Formula & Space group & Case & Theory & Result \\
\hline
HP-Bi2O3 & - & ε_biax = +1.6% in the (10-10) plane, all other strains zero & DFT-LDA & energy difference ΔE with respect to the unstrained lattice 3.207 meV atom⁻¹; average in-plane stress (tensile positive) 1.962 GPa \\
GaNbO4 & #12 & ε_biax = +1.5% in the (001) plane, all other strains zero & PET-MAD-S 1.6 (machine-learned potential) & energy difference ΔE with respect to the unstrained lattice 6.952 meV atom⁻¹; average in-plane stress (tensile positive) 5.764 GPa \\
Mg2SiO4 & Fd-3m & +3% biaxial strain in the (110) plane & rigid-ion Morse (force field) & energy difference ΔE with respect to the unstrained lattice 17.93 meV atom⁻¹; average in-plane stress (tensile positive) 9.478 GPa \\
GaAl2As3 & I-4m2 & -2% uniaxial strain along [001] & optPBE-vdW & energy difference ΔE with respect to the unstrained lattice 2.135 meV atom⁻¹; uniaxial stress σ (positive in tension) -1.381 GPa \\
K2HgSiSe4 & #121 & -1.2% [001] uniaxial strain & PET-MAD-S 1.6 (machine-learned potential) & energy difference ΔE with respect to the unstrained lattice 0.884 meV atom⁻¹; uniaxial stress σ (positive in tension) -0.848 GPa \\
InAl3P2Sb2 & Cm & -1% biaxial strain in the (001) plane & SevenNet-0 (machine-learned potential) & energy difference ΔE with respect to the unstrained lattice 1.312 meV atom⁻¹; average in-plane stress (tensile positive) -0.795 GPa \\
Na2PtI6 & #148 & -1.5% [11-20] uniaxial strain & r2SCAN+D3(BJ) & energy difference ΔE with respect to the unstrained lattice 0.540 meV atom⁻¹; uniaxial stress σ (positive in tension) -0.332 GPa \\
β-cristobalite SiO2 & #122 & +3% shear deformation between [110] and [001] & N12 & energy difference ΔE with respect to the unstrained lattice 1.181 meV atom⁻¹; shear stress 1.092 GPa \\
ZrSn2S5Se & P3m1 & -1.6% biaxial strain in the (0001) plane & PET-OMat-S+D3(BJ) (machine-learned potential) & energy difference ΔE with respect to the unstrained lattice 5.634 meV atom⁻¹; average in-plane stress (tensile positive) -2.532 GPa \\
LaLiSTe & #166 & ε_biax = +1.5% in the (10-10) plane & r²SCAN & energy difference ΔE with respect to the unstrained lattice 2.555 meV atom⁻¹; average in-plane stress (tensile positive) 0.961 GPa \\
Ruddlesden-Popper Ba2SnO4 & #139 & ε_biax = +0.8% in the (001) plane & GGA-PBEsol & energy difference ΔE with respect to the unstrained lattice 1.235 meV atom⁻¹; average in-plane stress (tensile positive) 1.500 GPa \\
SrCu2Te2 & I4/mmm & +1.2% uniaxial strain along [100] & r²SCAN & energy difference ΔE with respect to the unstrained lattice 0.996 meV atom⁻¹; uniaxial stress σ (positive in tension) 1.082 GPa \\